Crystal	Case	Functional	log10 k_b (s⁻¹ per site, unit coverages) at 300 °C
HCOOH* dissociation to HCOO* and H* on the PhEt-covered Ru(10-15) surface (1.8 PhEt/nm²)	1.69 nm² cell, PhEt: ethylbenzene	harmonic transition-state theory on RPBE//rev-vdW-DF2	-6.7